{"formula": "LaRu2Ga2", "sg": "I4/mmm", "xc": "HISS", "density of states within about 0.4 eV of the Fermi level [states/eV per atom]": 0.300}